First-principles data

Compound, Space group, Functional, Result
TlGeICl2, Cm, r2SCAN+rVV10, c-axis electron effective mass 0.055 m_e; conduction-band effective mass along the bc-plane normal 1.6 m_e; me* along b 1.7 m_e
UTl4S4, No. 12, r2SCAN+rVV10, ΔHf -0.94 eV/atom